Within HSE06, Zn2MoO4 (Imm2) is found to have a calculated band gap of 1.58 eV.
tetragonal CeLa3O4Cl4 (P4mm) was studied in r²SCAN+D3, where its net magnetic moment μ equals 0.00 μB/atom.
tetragonal KCsCl (P4/nmm) was studied in r²SCAN+rVV10, where its net magnetic moment μ equals 0.00 μB/atom.
Within r2SCAN, SrGaBO4 (Cc) is found to have a crystal density of 4.57 g cm⁻³, an E_compound − E_competing phases of 44 meV per atom and an energy of cohesion of 5.82 eV atom⁻¹.
hexagonal H3OCoBr3 (P63) was studied in r2SCAN, where its ΔEf equals -0.73 eV atom⁻¹.
Within r²SCAN+rVV10, LuBrF (R-3m) is found to have a crystal density of 7.25 g cm⁻³, an E_compound − E_competing phases of 247 meV per atom and an energy of cohesion of 4.97 eV atom⁻¹.
Within r2SCAN, rhombohedral Ir9Mo2U (R-3m) is found to have a net magnetic moment μ of 0.00 μB/atom.
Within optB86b-vdW, Mg2InAsI4 (P3m1) is found to have a calculated minimum direct band gap of 0.84 eV.
rhombohedral Al2Co15Y2 (R-3m) was studied in r2SCAN, where its volume equals 12.9 Å3/atom.
trigonal Ga2NiLi3 (P-3m1) was studied in r2SCAN, where its volume equals 13.3 Å3/atom.
tetragonal VRh2Sb (I4/mmm) was studied in r2SCAN, where its ΔEf equals -0.48 eV atom⁻¹.
orthorhombic Al10Ho3 (Immm) was studied in PBE, where its crystal density equals 5.00 g cm⁻³, its E_compound − E_competing phases equals 45 meV per atom and its density of states at the Fermi energy equals 0.30 per eV per atom.